Within r²SCAN, IrGaAl (space group F-43m, cubic) is found to have an atomic volume of 16.8 A^3/atom.